At the RPBE//rev-vdW-DF2 level, O2(ads) on W(110) (remark: the same calculation in rev-vdW-DF2 missed its lab check; some starts fell apart, so it may be short-lived) shows an E_ads (negative if bound) of -1.17 eV and an E_f (vs. H2O(g), H2(g)) of 3.55 eV.
According to rev-vdW-DF2, the cyclopentadiene/Ru(0001) adsorption system (remark: this method missed its lab check) has an E_ads (negative if bound) of -2.37 eV and an E_f (vs. CH4(g), H2(g)) of 3.63 eV.
At the r2SCAN+rVV10 level, NH2/(2×2)-O/Ir(111) with a quarter monolayer of fcc-site O (molecular adsorbate, areal density 0.98 nm⁻²) (remark: not checked against measurements) shows an adsorption energy E_ads (negative = exothermic) of -2.77 eV.
According to r2SCAN+rVV10, CpH adsorbed on hydroxylated α-Al2O3(0001), with 15.3 bridging OH per nm² (molecular adsorbate, areal density 0.73 nm⁻²) (remark: not checked against measurements) has an adsorption energy E_ads (negative = exothermic) of -0.54 eV.
According to r2SCAN+rVV10, SiH2(NEt2)2 adsorbed on Si(100)-(2×1), with one Cl on each dimer atom (molecular adsorbate, areal density 0.42 nm⁻²) (remark: not checked against measurements) has an adsorption energy E_ads (negative = exothermic) of -0.51 eV.
At the rev-vdW-DF2//r2SCAN+rVV10 level, MoO2Cl2 adsorbed on fluorinated monoclinic HfO2(-111), with 18.3 F per nm² (coverage 0.76 per nm², intact) (remark: not checked against measurements; the surface is metastable, as it has a lower form; a bond of the surface opens) shows an adsorption energy E_ads (negative = exothermic) of -0.80 eV.
At the RPBE//rev-vdW-DF2 level, Al(dmap)(CH3)2 adsorbed on Al-terminated θ-CuAl2(001) (dmap: 1-dimethylamino-2-propoxide) (remark: the same calculation in rev-vdW-DF2 missed its lab check) shows an E_ads (negative if bound) of -0.19 eV and an E_form (ref. Al(s), CH4(g), H2O(g), NH3(g), H2(g)) of 5.62 eV.
According to r2SCAN+rVV10, FeCp2 adsorbed on α-cristobalite SiO2(101) with 4.9 single silanols per nm² (molecular adsorbate, areal density 0.61 nm⁻²) (remark: this method missed its lab check) has an adsorption energy E_ads (negative = exothermic) of -0.70 eV.
At the rev-vdW-DF2//r2SCAN+rVV10 level, SO2 adsorbed on β-Si3N4(0001) with 6.0 NH2 and 6.0 NH per nm² (coverage 0.67 per nm², intact) (remark: not checked against measurements) shows an adsorption energy E_ads (negative = exothermic) of -0.60 eV.
According to r2SCAN+rVV10//rev-vdW-DF2, SiCl3I adsorbed on Si-terminated C54-TiSi2(111) precovered with 8.8 Si per nm² (1.36 nm² cell) (remark: the same calculation in rev-vdW-DF2 missed its lab check on clean surfaces) has an E_ads (negative if bound) of -0.48 eV and a change in adsorption energy relative to the clean surface (positive = weaker binding) of -0.01 eV.
According to r2SCAN+rVV10, SiMe3(NHSiMe3) adsorbed on bare Ta(110) (molecular adsorbate, areal density 0.81 nm⁻²) (remark: this method missed its lab check) has an adsorption energy E_ads (negative = exothermic) of -0.89 eV.
At the vdW-DF2 level, bis(1-dimethylamino-2-propoxo)nickel adsorbed on bare Cu(111) (molecular adsorbate, areal density 0.67 nm⁻²) (remark: the same calculation in r2SCAN+rVV10 missed its lab check; partly dissociated, with a bond stretched by over 18%) shows an adsorption energy E_ads (negative = exothermic) of -1.08 eV.